RbCaRhF6 (F-43m) by PBEsol+DMFT → largest persistent d-electron local moment in the paramagnet 0.019 Bohr magnetons, largest instantaneous d-shell magnetic moment 0.813 Bohr magnetons
ZnCu3O4 (No. 223) by PBEsol+DMFT → largest persistent d-electron local moment in the paramagnet 0.800 Bohr magnetons, largest instantaneous d-shell magnetic moment 0.927 Bohr magnetons
BaPdS3 (No. 194) by PBEsol+DMFT → largest persistent d-electron local moment in the paramagnet 0.000 Bohr magnetons, largest instantaneous d-shell magnetic moment 0.976 Bohr magnetons
Cd2WVN4 (No. 187) by PBEsol+DMFT → largest persistent d-electron local moment in the paramagnet 0.559 Bohr magnetons, largest instantaneous d-shell magnetic moment 1.701 Bohr magnetons, quasiparticle mass enhancement factor m*/mb 1.718
Co4N (Pm-3m), +2.25% biaxial strain in the (001) plane by PBEsol+DMFT → largest persistent d-electron local moment in the paramagnet 1.769 Bohr magnetons, largest instantaneous d-shell magnetic moment 1.934 Bohr magnetons
LaYCo (No. 71) by PBEsol+DMFT → largest persistent d-electron local moment in the paramagnet 0.116 Bohr magnetons, largest instantaneous d-shell magnetic moment 1.411 Bohr magnetons, quasiparticle mass enhancement factor m*/mb 1.105
TaTiPtAl3 (No. 186) by PBEsol+DMFT → largest persistent d-electron local moment in the paramagnet 0.218 Bohr magnetons, largest instantaneous d-shell magnetic moment 1.633 Bohr magnetons, quasiparticle mass enhancement factor m*/mb 1.097
Nb3Ir (Pm-3n) by PBEsol+DMFT → largest persistent d-electron local moment in the paramagnet 0.038 Bohr magnetons, largest instantaneous d-shell magnetic moment 1.718 Bohr magnetons, quasiparticle mass enhancement factor m*/mb 1.089
In2MnZnF6 (Fm-3m), -3% uniaxial strain along [110], other dimensions held by PBEsol+DMFT → largest persistent d-electron local moment in the paramagnet 4.899 Bohr magnetons, largest instantaneous d-shell magnetic moment 4.909 Bohr magnetons
Mn3Si (Pm-3m) by PBEsol+DMFT → largest persistent d-electron local moment in the paramagnet 2.367 Bohr magnetons, largest instantaneous d-shell magnetic moment 2.895 Bohr magnetons
Ni2AgAuSe8 (C2/m) by PBEsol+DMFT → largest persistent d-electron local moment in the paramagnet 0.177 Bohr magnetons, largest instantaneous d-shell magnetic moment 1.095 Bohr magnetons, quasiparticle mass enhancement factor m*/mb 1.197
RbCrS2O8 (No. 147), strained +3.6% in shear between [0001] and [1-100] by PBEsol+DMFT → largest persistent d-electron local moment in the paramagnet 2.945 Bohr magnetons, largest instantaneous d-shell magnetic moment 3.077 Bohr magnetons